V8GaC4 (P63/mmc)
functional: PBEsol
phonon-limited resistivity at 300 K along the best direction: 24.65 μΩ cm
ratio of the highest to the lowest resistivity by direction: 7.46
phonon-limited resistivity at 77 K by Ziman's formula: 2.57 μΩ cm
rise of the phonon-limited resistivity with temperature at 300 K: 0.446 % per K
Drude lifetime of the electrons at 300 K: 27.6 fs
plasma energy in PBEsol: 2.26 eV